DFT results

We ran DFT (r2SCAN) on tetragonal ordered Sr₀.₅Ca₀.₅Ga₂I₄ [I4̄] and found that its net moment is 0.0 μB per atom. We ran DFT (r2SCAN) on monoclinic CuVF₅ [C2/c] and found that its largest atomic moment is 1.34 μB, its magnetisation is 0.00 T and its lead of parallel spins over the best other order is -100 meV per magnetic atom. We ran DFT (r2SCAN) on trigonal GaTeI [P3m1] (carriers: electrons, per-atom: 0.05) and found that its superconducting temperature with 0.05 electrons per atom in r2SCAN is 4.0 K, its superconducting temperature by anisotropic theory with 0.05 electrons per atom in r2SCAN is 4.1 K, its electron-phonon coupling λ with 0.05 electrons per atom in r2SCAN is 0.76 and its logarithmic mean energy of the phonons that couple with 0.05 electrons per atom in r2SCAN is 8.5 meV. We ran DFT (r2SCAN) on TiTa3W9Ru2 [I4mm] and found that its bulk modulus is 284 GPa. When tetragonal DyZrPb [P4/nmm] is calculated with r2SCAN, for the best-conducting or the mean polarisation (remark: above a zero of ε1 at 1.07 eV that is too damped to count), the energy of the lowest plasmon for the best-conducting or the mean polarisation is 14.47 eV. We ran DFT (r2SCAN) on a (001)-oriented monoclinic Si₁₃As₉ surface [P2/m] (remark: perhaps lowered by a distortion) and found that its surface energy is 0.3 J/m². We ran DFT (r2SCAN) on cubic CoRhP [F4̄3m] and found that its net moment is 0.0 μB per atom. We ran r2SCAN+rVV10 on monoclinic InSbSe [Pm] and found that its density is 5.23 g/cm³, its energy above competing phases is 29 meV/atom and its cohesive energy is 3.12 eV/atom. We ran DFT (r2SCAN) on orthorhombic La₂Si₂O₇ [Pnma] and found that its energy of formation is -3.5 eV per atom. When orthorhombic TlAu₂InTe₄ [I222] (temperature: 600, bands: hse06, carriers: holes, doping: 19) is calculated with AMSET without the carriers' screening of phonons (r2SCAN's bands fitted to HSE06's, with spin-orbit coupling), the Seebeck coefficient with 10¹⁹ holes per cm³ at 600 K by AMSET is 475 μV/K, the peak power factor with holes at 600 K by AMSET is 18.7 μW/(cm K²), the peak power factor with holes at 600 K by AMSET along the best axis is 32.1 μW/(cm K²), the ratio of the best axis's peak power factor with holes at 600 K by AMSET to the worst axis's at that doping is 4.4 and the peak figure of merit with holes at 600 K for an assumed lattice is 0.75. We ran DFT (r2SCAN) on trigonal Sr₂InO(OH)₃ [P3m1] and found that its energy of formation is -1.8 eV per atom. When cubic Sc₃RuN [Pm3̄m] is calculated with DFT (r2SCAN), the volume is 16 Å³ per atom.